Calculated properties

With r2SCAN+rVV10, we obtain for a freestanding TiO$_2$ thin film with (001) surfaces and 6 cation layers derived from the orthorhombic α-PbO$_2$-type structure (Pbcn) (planes indexed in a 4.5 × 5.5 × 4.9 Å lattice, (2×1) surface mesh, loading of 2 HF/50 Å² on each face) (remark: not checked against measurements) an average bond length of surface OH bridging 2 metal atoms of 2.01 Å and a Bader group charge averaged over surface OH species with 2-fold cation coordination of -0.60 e. With r2SCAN+rVV10, we obtain for a freestanding (010)-oriented antipolar Pbca Hf$_{0.5}$Zr$_{0.5}$O$_2$ thin film with a thickness of 6 cation layers (indices in the a, b, c = 10.0, 5.2, 5.1 Å setting, Hf/Zr alternating plane by plane, after adsorption of 2 HF per side per 51 Å² cell) (remark: not checked against measurements; sensitive to the arrangement of H) an average bond length of OH bonded to 2 cations on the surface with the lower vacuum level of 2.18 Å and a mean QTAIM charge of OH bonded to 2 cations at the surface with the lower vacuum energy level of -0.65 e.